Simulation summary

SrSnF6 (space group Fm-3m); PBE0; net magnetic moment 0.00 μB per atom
2H-CuInO$_2$; HSE06; net magnetic moment 0.00 μB per atom